DFT results

Crystal  System  Theory  ¹⁴N NQCC [MHz]  Spin-up minus spin-down electron count in the atom's Voronoi cell [electrons]
β-Si3N4  tantalum interstitial (Ta_i), charge 0, spin 1/2, about S6 symmetry, nucleus: N with 3 Si at 1.72 to 1.74 Å, 3.34 Å from the atom with the most spin, mean of 6 alike  r2SCAN on HSE06 geometries  -2.28  0.021